N₄NbTiZr₂ in Cmmm by DFT (PBE) => volume 11 Å³/atom